Simulation summary

Cs2 Ir1 Li1 O6 in Fm-3m, no. 225
functional: PBEsol
ΔH_f: -1.09 eV/atom

C1 Hf1 Nb1 S1 in P3m1, no. 156
functional: r2SCAN-L
remark: doubtful: it includes the strain energy of another functional's geometry
ΔH_f: -1.20 eV/atom

TiZnAl in P63/mmc
functional: HSE06
ΔH_f: -0.32 eV/atom

S4 Sc1 Ta1 in P2/m, no. 10
functional: rVV10
ΔH_f: -1.47 eV/atom

W2Mo8AlNi in P-1
functional: HSE06
ΔH_f: 0.08 eV/atom

α-ThSi2-type lanthanum disilicide
functional: TM
ΔH_f: -0.79 eV/atom
lab value: formation enthalpy = -44.4 kcal/mol (298 K)

Ga2 Ti5 in C2/m, no. 12
functional: PET-OMat-S (machine-learned potential)
ΔH_f: -0.32 eV/atom

tungsten dinitride (WN2) in R-3m, no. 166
functional: LDA
ΔH_f: -0.41 eV/atom

Mo3Rh4Ir in Cmm2
functional: r2SCAN+rVV10
ΔH_f: -0.13 eV/atom

Nb1 S1 Te3 Zr1 in P3m1, no. 156
functional: HSE06
remark: doubtful: it includes the strain energy of another functional's geometry
ΔH_f: -0.85 eV/atom

Co1 Mg1 V2 in F-43m, no. 216
functional: LDA
remark: doubtful: it includes the strain energy of another functional's geometry
ΔH_f: 0.30 eV/atom

MnPd2Pt9 in P4/mmm
functional: AM05
remark: doubtful: it includes the strain energy of another functional's geometry
ΔH_f: -0.12 eV/atom

Cd2 S3 Sn1 in Immm, no. 71
functional: SevenNet-l3i5 (machine-learned potential)
ΔH_f: -0.47 eV/atom

LaHfP2 in R-3m
functional: AM05
ΔH_f: -1.45 eV/atom

Co6 Nb1 V1 in P-6m2, no. 187
functional: r2SCAN-L
remark: doubtful: it includes the strain energy of another functional's geometry
ΔH_f: -0.09 eV/atom

TiRuRhB in F-43m
functional: HSE06
ΔH_f: -0.59 eV/atom

Bi2 Ga1 In1 in Amm2, no. 38
functional: MACE-MPA-0 (machine-learned potential)
ΔH_f: 0.03 eV/atom

Fe2 In2 Ir2 Ti1 Zr1 in P-4m2, no. 115
functional: r²SCAN
ΔH_f: -0.34 eV/atom

Cd1 Pt2 Sc1 in Fm-3m, no. 225
functional: RPA@r2SCAN
ΔH_f: -0.88 eV/atom

Al2 Ni5 Pt1 in I4/mmm, no. 139
functional: HSE06
ΔH_f: -0.58 eV/atom

Ba2 Ni1 O6 Pt1 in Fm-3m, no. 225
functional: SCAN
remark: doubtful: it includes the strain energy of another functional's geometry
ΔH_f: -1.83 eV/atom

Cr1 In1 O4 in P-3m1, no. 164
functional: PBEsol
ΔH_f: -1.65 eV/atom

Hf1 Te8 Ti1 Zr2 in C2, no. 5
functional: r²SCAN
remark: doubtful: it includes the strain energy of another functional's geometry
ΔH_f: -0.98 eV/atom

PbFe2ZrO6 in R32
functional: r²SCAN
ΔH_f: -1.95 eV/atom